First-principles data

[r²SCAN on r²SCAN+rVV10 geometries] amorphous HfO2 with 6.7 OH per nm², intact adsorbed SiH3(NEt2), coverage 0.84 per nm² (remark: one small patch, and a learned potential made the glass): vacuum level (VL) shift due to the adsorbate, referenced to the adsorbate-free surface = -0.34 eV
[r²SCAN on r²SCAN+rVV10 geometries] α-cristobalite SiO₂ (101) with a trimethylsiloxy grafting density of 2.4 nm⁻² and a surface OH density of 2.4 nm⁻², intact adsorbed Si(nPr)(OMe)3, surface coverage 0.61 nm⁻² (remark: one of several forms of this termination): vacuum level (VL) shift due to the adsorbate, referenced to the adsorbate-free surface = -0.28 eV